We ran r2SCAN on the (001) surface of ThZn12 (space group I4/mmm) and found that its work function Φ is 4.06 eV. When HfFeAl (space group Cmcm) is calculated with r2SCAN, the maximum magnetic moment on an individual atom is 2.40 Bohr magnetons, the μ_0M_s is 0.36 T, the absolute spin polarisation at the Fermi level is 5 % and the energy of the lowest non-ferromagnetic order relative to the ferromagnetic state is 6 meV per magnetic atom.